Simulation summary

Formula & Case & Method & Remark & Energy of mixing from Bi2BrI5 and Bi2BrCl5 as such sheets [meV/atom] \\
\hline
Bi2BrI3Cl2 & sheet & PBE+D3(BJ) & doubtful: it includes the strain energy of another functional's geometry & 4.857 \\
Bi2BrICl4 & 2D sheet & PET-MAD-S 1.6+D3(BJ) (machine-learned potential) & - & 1.901 \\